crystal & symmetry & case & method & remark & smallest-magnitude principal value of the ¹⁷⁷Hf hyperfine tensor [MHz] & intermediate-magnitude principal value of the ¹⁷⁷Hf hyperfine tensor [MHz] & principal component of A(¹⁷⁷Hf) with the largest absolute value [MHz] \\
\hline
monoclinic HfO2 & P21/c & In on Hf's site next to Zr on Hf's site, charge +1, spin 1, about C1 symmetry, nucleus: Hf with 7 O at 2.07 to 2.19 Å, 3.71 Å from the atom with the most spin & HSE06 & the isotropic part lacks core polarization & -10.5 & -11.4 & -11.8 \\
HfZrO$_{4}$ & Pc & pair made of an yttrium substitutional on zirconium and a fluorine substitutional on oxygen, polar orthorhombic phase, Hf and Zr in alternate (001) planes, charge -1, spin 1/2, on the O site with 1 Hf and 2 Zr at a mean 2.11 Å, about C1 symmetry, nucleus: Hf with 7 O at 2.05 to 2.25 Å, 3.24 Å from the atom with the most spin & HSE06 & hardly checked against measurements for such a metal; this charge is never the stable one; the isotropic part lacks core polarization & -3.14 & -9.44 & -11.4 \\